When In on N's site in TaN [P-62m] is calculated with DFT (r2SCAN), the Bader charge of In is -0.64 e, the magnetic moment of In is 0.01 μB, the relaxation volume is 20.0 Å³, the shortest In-Ta distance is 2.41 Å and the shortest In-N distance is 2.81 Å.

When In substituting for Pd in amorphous Pd₈₀Si₂₀ (mean over sites) is calculated with DFT (r2SCAN) (remark: a learned potential made the glass), the Bader charge of In is 0.80 e, the Bader volume of In is 14.8 Å³, the magnetic moment of In is 0 μB and the distance from In to its nearest atom is 2.67 Å.

We ran DFT (r2SCAN) on Be on In's site next to O on P's site in zinc-blende InP [F-43m] (charge 0, atom: In with 1 O at 2.18 Å and 3 P at 2.56 to 2.58 Å, 2.2 Å from the defect) and found that its Bader charge of In (ground state) is 1.02 e and its change in the Bader charge of In (from the perfect crystal) is 0.20 e.